| compound | symmetry | functional | E_f [eV per atom] |
|---|---|---|---|
| tetragonal Hg₂RbAsSe | I4̄m2, #119 | DFT (PBEsol) | -0.3 |